Simulation summary

formula & system & theory & remark & reaction energy between isolated reactants and isolated products [eV] \\
\hline
a-Si$_{2}$N$_{2}$O (NH$_{2}$: 1.7 nm⁻², OH: 3.4 nm⁻², NH: 3.4 nm⁻²) & reaction O-H* + SiH3Me → O-SiH2Me* + H2 (SiH3Me = methylsilane), 1.18 nm² cell & r2SCAN+rVV10 & not checked against measurements; its edge-sharing tetrahedra may be unusually reactive; one patch of a glass that a learned potential made; the slab has a lower form & -1.14 \\